Simulation summary

At the r2SCAN meta-GGA level, V_Ir^{0} (12-fold site) in MgIr2 intermetallic in #194 (36 atoms per supercell) shows an average outward displacement of the defect's nearest neighbors of -0.034 Å and a greatest distance moved by any host atom of 0.145 Å.